compound  space group  method  result
Rb2GeS3  #12  r2SCAN+rVV10  rms vibrational amplitude of rubidium along a single axis at T = 298 K 0.171 Å; rms vibrational amplitude of germanium along a single axis at T = 298 K 0.130 Å; rms vibrational amplitude of sulfur along a single axis at T = 298 K 0.161 Å
La3Ir  #62  r²SCAN  rms vibrational amplitude of lanthanum along a single axis at T = 298 K 0.127 Å; rms vibrational amplitude of iridium along a single axis at T = 298 K 0.145 Å
CaZnSn  #186  r²SCAN  rms vibrational amplitude of calcium along a single axis at T = 298 K 0.101 Å; rms vibrational amplitude of zinc along a single axis at T = 298 K 0.111 Å; rms vibrational amplitude of tin along a single axis at T = 298 K 0.089 Å
Hg2Sb2O7  Fd-3m  r²SCAN  rms vibrational amplitude of mercury along a single axis at T = 298 K 0.084 Å; rms vibrational amplitude of antimony along a single axis at T = 298 K 0.052 Å; rms vibrational amplitude of oxygen along a single axis at T = 298 K 0.081 Å